Simulation summary

DFT-r2SCAN gives an O atom (bonded to 3 Ga and 1 Zn; 3.16 Å from the defect) at an O vacancy (charge +2; the missing O was bonded to 3 Ga; nearest metals Ga at 1.9 Å, Ga at 1.9 Å, Ga at 2.4 Å, Zn at 2.7 Å and Zn at 3.1 Å) in amorphous 1:3:2 indium-gallium-zinc oxide (remark: such values missed their lab check; a learned potential made the glass) a ¹⁷O C_Q of 1.21 MHz and an EFG asymmetry parameter η of 0.73.
RPBE on r2SCAN+rVV10 geometries gives a single Ag adatom on suspended single-layer 1H-MoS₂ containing one S vacancy in its upper face, at 6% biaxial tension (remark: not checked against measurements; from below, a trap on the path costs more to leave) a permeation barrier through the sheet from the upper side, relative to the adsorption site where the atom lands of 3.16 eV and an Ea for penetration of the sheet from below, from the landing site of 1.86 eV.